Calculations on Ge on Al's site in rhombohedral LaAlO3 (R-3c) with HSE06 yield a closest germanium–oxygen distance, charge state +1 of 1.88 angstrom, a Ge dopant offset from the lattice site at q = +1 of 0.00 angstrom, a closest germanium–oxygen distance, charge state -1 of 2.10 angstrom and a Ge dopant offset from the lattice site at q = -1 of 0.00 angstrom.

With r2SCAN, we obtain for the Ge_Zn defect in MgZnO2 (Pmc21, no. 26) (alloy with ordered site occupancies) (remark: this charge state isn't settled) a closest germanium–oxygen distance, charge state +2 of 1.78 angstrom, a Ge dopant offset from the lattice site at q = +2 of 0.01 angstrom, a closest germanium–oxygen distance, charge state +1 of 1.91 angstrom, a Ge dopant offset from the lattice site at q = +1 of 0.02 angstrom, a closest germanium–oxygen distance, charge state 0 of 1.94 angstrom and a Ge dopant offset from the lattice site at q = 0 of 0.06 angstrom.